First-principles data

Crystal; Space group; System; Theory; Remark; Defect formation enthalpy ΔHf [eV]
AgSr2Ge2; C2/m; neutral silver vacancy, 30-atom cell, μi = μi(pure element); WC; doubtful: it includes the strain energy of another functional's geometry; 1.03
Sc4Sb3Se; Pmm2; neutral scandium-on-antimony antisite (site 1 of 3), 32-atom cell, μi = μi(pure element); HSE06; doubtful: it includes the strain energy of another functional's geometry; 4.54
Zn2MgS3; P31m; neutral sulfur-on-zinc antisite (site 2 of 2), 36-atom cell, μi = μi(pure element); HSE06; doubtful: it includes the strain energy of another functional's geometry; 4.45
Al2Mg2S2Se3; -; neutral selenium vacancy (6-fold site) in a sheet, 36-atom cell, μi = μi(pure element); GAM; doubtful: it includes the strain energy of another functional's geometry; 2.97
In4P3Sb; P1; neutral indium vacancy (site 3 of 4), 32-atom cell, μi = μi(pure element); AM05; doubtful: it includes the strain energy of another functional's geometry; 2.36
TiW2Si2C5; R3m; neutral silicon vacancy (site 2 of 2), 40-atom cell, μi = μi(pure element); PET-MAD-S 1.6 (machine-learned potential); -; 3.76
Nb4TaCN4; I4mm; neutral nitrogen vacancy (site 4 of 4), 50-atom cell, μi = μi(pure element); PET-MAD-S 1.6 (machine-learned potential); -; 1.01
PdAuAg6; P-6m2; neutral Au-on-Ag antisite (site 1 of 2), 24-atom cell, from the pure elements; r2SCAN; -; -0.14
Pd6YLa; P4/mmm; neutral yttrium vacancy, 32-atom cell, μi = μi(pure element); PBEsol; doubtful; 5.85
SnPdPt6; P4/mmm; neutral tin-on-palladium antisite, 32-atom cell, μi = μi(pure element); MS-B86bl; doubtful: it includes the strain energy of another functional's geometry; -1.36
CaYRhPd; F-43m; neutral Ca vacancy, 32-atom cell, from the pure elements; vdW-DF2; doubtful: it includes the strain energy of another functional's geometry; 1.76
Al4Cu; I4/mmm; neutral hydrogen interstitial, Al-rich case, periodic cell with 25 atoms; SevenNet-l3i5 (machine-learned potential); -; 0.20
Ti4C2AsSe; P-6m2; neutral Ti vacancy (site 2 of 2), 32-atom cell, from the pure elements; PBEsol; -; 5.25
AlGaPt2Zr2; P-6m2; neutral gallium-on-zirconium antisite, 36-atom cell, μi = μi(pure element); MACE-MPA-0 (machine-learned potential); -; 1.43
Au3NiKC6N6; P312; neutral nitrogen-on-carbon antisite, 34-atom cell, μi = μi(pure element); PET-OMat-S (machine-learned potential); -; 0.14
AgCu3V4O12; Im-3; neutral V-on-Cu antisite, 40-atom cell, from the pure elements; PBEsol; -; -3.62
Pt2Ru3La8; P-1; neutral lanthanum-on-ruthenium antisite (7-fold site), 26-atom cell, μi = μi(pure element); r2SCAN; -; 0.76
CsGeO6I; P312; neutral lithium interstitial, 27-atom cell, μi = μi(pure element); SevenNet-l3i5 (machine-learned potential); doubtful; -2.88
Al3AuNiPdHf3; P3; neutral hafnium vacancy, 27-atom cell, μi = μi(pure element); PBEsol; -; 2.86
Si4Sn3Ge; P-43m; neutral hydrogen interstitial, 32-atom cell, μi = μi(pure element); LAK; doubtful: it includes the strain energy of another functional's geometry; 1.65
AuHf; P4/nmm; neutral O interstitial, 32-atom cell, from the pure elements; r2SCAN; doubtful; -5.24
CrMoC2; P-3m1; neutral carbon vacancy (site 1 of 2), 32-atom cell, μi = μi(pure element); PBEsol; -; 0.89
Au4FBr3; Cmm2; neutral fluorine vacancy, 32-atom cell, μi = μi(pure element); rVV10; -; 2.67
Ga3In2P3As2; R3m; neutral gallium vacancy (site 1 of 3), 40-atom cell, μi = μi(pure element); r²SCAN+D3(BJ)-ATM; doubtful; 3.36